First-principles data

DFT-HSE06 predicts that TlNpSnCl$_{6}$ [P$\bar{3}$1c] has a computed E$_{g}$^dir of 3.72 eV.